Calculated properties

When Br1 Cl1 Ge1 I2 Rb2 (Immm) is calculated with PBEsol (remark: doubtful: the cell and its end members may not have kept one structure), the E_mix (ref. Rb2GeClBr3 and Rb2GeClI3, both Immm) is -16.82 meV atom⁻¹.